Calculated properties

When monoclinic Mg<sub>7</sub>La<sub>3</sub>Ge<sub>4</sub> (C2/m) is calculated with r²SCAN, the wavelength (dip in reflectance) is 480 nm and the reflectance (dip in reflectance) is 51 %.
When tetragonal GaRhMg<sub>2</sub>Sr (P4/mmm) is calculated with r²SCAN, the wavelength (dip in reflectance) is 740 nm and the reflectance (dip in reflectance) is 36 %.
We ran r²SCAN on rhombohedral GaRhRu<sub>2</sub>Sc<sub>4</sub> (R-3m) and found that its wavelength (dip in reflectance) is 460 nm and its reflectance (dip in reflectance) is 38 %.
When tetragonal GaRu<sub>2</sub>Ge (P4/mmm) is calculated with r²SCAN, the wavelength (dip in reflectance) is 710 nm and the reflectance (dip in reflectance) is 26 %.
We ran r²SCAN on tetragonal Cu<sub>4</sub>Sr<sub>2</sub>AsP<sub>3</sub> (P-4m2) and found that its wavelength (dip in reflectance) is 540 nm and its reflectance (dip in reflectance) is 25 %.
When tetragonal Pu<sub>2</sub>N<sub>2</sub>Te (I4/mmm) is calculated with r²SCAN, the wavelength (dip in reflectance) is 560 nm and the reflectance (dip in reflectance) is 29 %.
When cubic Nb<sub>3</sub>HfC<sub>4</sub> (Pm-3m) is calculated with r²SCAN, the wavelength (dip in reflectance) is 490 nm and the reflectance (dip in reflectance) is 34 %.
When monoclinic Y<sub>6</sub>GeSe<sub>5</sub> (C2/m) is calculated with r²SCAN, the wavelength (dip in reflectance) is 630 nm and the reflectance (dip in reflectance) is 10 %.
When monoclinic In<sub>3</sub>Ru<sub>2</sub>Y<sub>2</sub> (C2/m) is calculated with r²SCAN, the wavelength (dip in reflectance) is 580 nm and the reflectance (dip in reflectance) is 47 %.
When orthorhombic FeMoV<sub>6</sub> (Cmmm) is calculated with r²SCAN, the wavelength (dip in reflectance) is 460 nm and the reflectance (dip in reflectance) is 55 %.
When hexagonal PtGe (P6<sub>3</sub>/mmc) is calculated with r²SCAN, the wavelength (dip in reflectance) is 590 nm and the reflectance (dip in reflectance) is 57 %.
We ran r²SCAN on orthorhombic MnDyGe (Pnma) and found that its wavelength (dip in reflectance) is 620 nm and its reflectance (dip in reflectance) is 42 %.
When AgAu2GeSe4 (#23) is calculated with r2SCAN+rVV10, the wavelength (dip in reflectance) is 410 nm and the reflectance (dip in reflectance) is 26 %.
We ran r2SCAN+rVV10 on tetragonal HgAg<sub>2</sub>GeTe<sub>4</sub> (I-42m) and found that its wavelength (dip in reflectance) is 580 nm and its reflectance (dip in reflectance) is 28 %.
We ran r²SCAN on orthorhombic ScBiLaO<sub>2</sub> (Cmcm) and found that its wavelength (dip in reflectance) is 570 nm and its reflectance (dip in reflectance) is 18 %.
We ran r2SCAN+rVV10 on orthorhombic CuCaSrSe<sub>3</sub> (Cmcm) and found that its wavelength (dip in reflectance) is 650 nm and its reflectance (dip in reflectance) is 6 %.
We ran r²SCAN on Cr2CoRh (I4/mmm) and found that its wavelength (dip in reflectance) is 490 nm and its reflectance (dip in reflectance) is 57 %.
When orthorhombic Al<sub>5</sub>AuPtCa (Imm2) is calculated with r²SCAN, the wavelength (dip in reflectance) is 670 nm and the reflectance (dip in reflectance) is 54 %.
We ran r²SCAN on tetragonal Al<sub>2</sub>GaZnYb (I4mm) and found that its wavelength (dip in reflectance) is 720 nm and its reflectance (dip in reflectance) is 45 %.
When tetragonal AgCo<sub>4</sub>Ti<sub>5</sub> (P4/mmm) is calculated with r²SCAN, the wavelength (dip in reflectance) is 600 nm and the reflectance (dip in reflectance) is 46 %.
When Co3Be2Si (P-3m1) is calculated with r²SCAN, the wavelength (dip in reflectance) is 450 nm and the reflectance (dip in reflectance) is 43 %.
We ran r²SCAN on Sr2ZnGe3 (P63/mmc) and found that its wavelength (dip in reflectance) is 440 nm and its reflectance (dip in reflectance) is 44 %.
We ran r²SCAN on cubic PtRhSr<sub>2</sub>Ba<sub>6</sub> (Fm-3m) and found that its wavelength (dip in reflectance) is 480 nm and its reflectance (dip in reflectance) is 39 %.
When tetragonal AlVGe (P4/nmm) is calculated with r²SCAN, the wavelength (dip in reflectance) is 540 nm and the reflectance (dip in reflectance) is 44 %.
We ran r²SCAN on La2Sc2O5 (Imma) and found that its wavelength (dip in reflectance) is 500 nm and its reflectance (dip in reflectance) is 14 %.
When Ca3Si4 (Immm) is calculated with r²SCAN, the wavelength (dip in reflectance) is 620 nm and the reflectance (dip in reflectance) is 25 %.
We ran r²SCAN on hexagonal AlZnZr<sub>4</sub>C<sub>2</sub> (P-6m2) and found that its wavelength (dip in reflectance) is 560 nm and its reflectance (dip in reflectance) is 36 %.
When tetragonal Zn<sub>3</sub>Au<sub>4</sub>Sr<sub>2</sub>Si (P-4m2) is calculated with r²SCAN, the wavelength (dip in reflectance) is 670 nm and the reflectance (dip in reflectance) is 66 %.
When rhombohedral SnGa<sub>2</sub>Au<sub>4</sub> (R-3m) is calculated with r²SCAN, the wavelength (dip in reflectance) is 520 nm and the reflectance (dip in reflectance) is 74 %.
When ScCuAu (I4mm) is calculated with r²SCAN, the wavelength (dip in reflectance) is 660 nm and the reflectance (dip in reflectance) is 42 %.
We ran r²SCAN on V6Mo5Sn (Immm) and found that its wavelength (dip in reflectance) is 400 nm and its reflectance (dip in reflectance) is 56 %.
When rhombohedral IrY<sub>8</sub>Ge<sub>3</sub>Te<sub>4</sub> (R-3m) is calculated with r2SCAN+rVV10, the wavelength (dip in reflectance) is 540 nm and the reflectance (dip in reflectance) is 33 %.